| Crystal | Functional | Free-induction decay time T2* [µs] | Spin-echo coherence time [ms] |
|---|---|---|---|
| NV defect in the −1 charge state with Ge in the cap position in zinc-blende SiC (1.3% ¹³C, 3.3% ²⁹Si) | r2SCAN hyperfine tensors in a cluster-correlation expansion | 0.568 | 1.64 |
| NV⁻ in diamond at (−2, 0, 0)% strain, 3.5% ¹³C | r2SCAN hyperfine tensors in a cluster-correlation expansion | 0.338 | 0.281 |